Computed values

Formula	Symmetry	Method	Mean atomic volume [Å³ per atom]
PtSiS	P21	r2SCANh	16.4
Cl2 K1 P1 Sr2	P-3m1	r²SCAN	30.4